First-principles data

Formula & Case & Functional & Remark & O K-edge absorption cross section at the 1st of 2 peaks [Mb] & O K-edge XAS peak cross-section (peak 2 of 2) [Mb] \\
\hline
InGaZnO4 (amorphous, quench rate = 3 K/ps) & O atom (of a hydroxyl; neighbours In at 2.22 Å (which has 6 O), In at 2.25 Å (6 O), Zn at 2.32 Å (5 O); H at 0.976 Å; 0.98 Å from the defect) at interstitial H (charge +1; as a hydroxyl; nearest metals Zn at 2.3 Å, In at 2.7 Å, In at 2.7 Å, In at 2.8 Å and Zn at 3.0 Å), 1 eV broadening, energies calibrated against the measured ZnO peak & LAK with a full core hole on r²SCAN geometries & not checked against measurements; a learned potential made the glass & 1.34 & 1.13 \\